Crystal; Space group; Method; ΘD (elastic) [K]
Ba5In2Zn; Pbam, orthorhombic; DFT (PBEsol); 140.4